First-principles data

crystal, system, method, remark, result
gas-phase dissociation AsMe2(SMe)⁺ → AsMe(SMe) + CH3⁺, -, ωB97M-V//ωB97X-D3(BJ), not checked against measurements, dissociation energy D_0 4.38 eV
bilayer of MoSSe (Se-Mo-S from the bottom) on MoSSe (S-Mo-Se from the bottom) in AbA CbC stacking, "bottom-up stacking notation, uppercase anions", r2SCAN+rVV10, not checked against measurements, Γ-point valence band edge referenced to the upper vacuum level -6.072 eV; wavefunction weight on layer 1 from the bottom at the valence band edge E_v 50 %; wavefunction weight on layer 2 from the bottom at the valence band edge E_v 50 %; K-valley conduction band edge E_c relative to the vacuum level on the upper side -4.586 eV; contribution of layer 1 from the bottom to the conduction band minimum 50 %; contribution of layer 2 from the bottom to the conduction band minimum 50 %
clean (001) surface of C54-type TiSi2, "reaction [C6H5N]H* + Hf(NMe2)4 → [C6H5N]Hf(NMe2)3* + HNMe2 (Hf(NMe2)4 = tetrakis(dimethylamido)hafnium) at a full inhibitor layer of aniline (bound by aniline → C6H6N* + H*; 4.5 per nm²), less one molecule per cell,, lateral cell area: 1.57 nm²", rev-vdW-DF2//r2SCAN+rVV10, not checked against measurements; other bonds change too; the slab has a lower form, apparent activation energy relative to the separated reactants 0.85 eV; E(adsorbed products) − E(separated reactants) 0.86 eV; energy of the separated products relative to the separated reactants 1.03 eV
CH3C(CH2)(O)C(CH2)CH2* + O* → CH3C(CH2)(O)C(CH)CH2* + OH* on Ru(10-11), -, RPBE//rev-vdW-DF2, -, energy barrier measured from the isolated adsorbed reactants 1.64 eV
(101)-oriented α-cristobalite SiO2 with 4.9 single surface silanol groups per square nanometer, "etch step (*O)3Sn(OH) + HF(g) → (*O)3SnF + H2O(g) (HF replacing OH; Sn in place of the reacting Si atom), periodic slab with a lateral area of 1.63 nm²", r2SCAN+rVV10, the saddle covers only a later part of the step; charges from the smooth valence density, partial charge (Bader) on the reacting tin at the transition state 2.56 e; partial charge (Bader) on the reacting oxygen at the transition state -1.33 e; partial charge (Bader) on the reacting fluorine at the transition state -0.70 e; partial charge (Bader) on the reacting hydrogen at the transition state 0.67 e
CH3C(CH2)N* + O* → CH3C(CH)N* + OH* on Mo(321), -, rev-vdW-DF2, -, "d_TS(C-H), breaking bond 1.49 angstrom; H-O bond length in the transition state (forming bond) 1.26 angstrom; magnitude of the imaginary frequency at the transition state in the rigid-slab approximation 1498 cm⁻¹; net atomic Bader charges summed over the adsorbate in the transition state -2.01 e; E_ZPE(TS) − E_ZPE(IS) -0.11 eV"
"surface reaction SiHI_ads → SiI_ads + H_ads on CoSi(100), Co/Si termination", -, RPBE//rev-vdW-DF2, not checked against measurements; a bond is so stretched that an adsorbate may be little more than its pieces, reaction energy for separately adsorbed reactants and products -0.02 eV
amorphous Al2O3 with 7.2 OH per nm², "reaction [C5HF6O2]* + MoCl5 → Cl* + [C5HF6O2]MoCl4 at a full inhibitor layer of hexafluoroacetylacetone (enol) (bound by Hhfac + OH* → C5HO2F6* + H2O; 2.7 per nm²), less one molecule per cell,, 1.11 nm² cell, gas at 10 Pa", transition-state theory on rev-vdW-DF2//r2SCAN+rVV10, "not checked against measurements; from a constrained structure, not a true saddle; one patch of a glass that a learned potential made; the separated products may be too high; the slab has a lower form; the true top may be higher; with estimated vibrations", "log10 of the net rate per site in s⁻¹ at 250 °C, for this reaction in the absence of competing ones -7.5; log10 of the net rate per site in s⁻¹ at 400 °C, for this reaction in the absence of competing ones -6.1; log10 of the net rate per site in s⁻¹ at 550 °C, for this reaction in the absence of competing ones -5.2"